First-principles data

Calculations on cubic Pb$_{6}$SrBa in Fm-3m, No. 225 with PBE (remark: doubtful: the cell and its end members may not have kept one structure) yield an energy of mixing ΔE$_{mix}$ (reference states: SrPb$_{3}$ and BaPb$_{3}$, both in space group Pm-3m) of 5.171 meV atom⁻¹.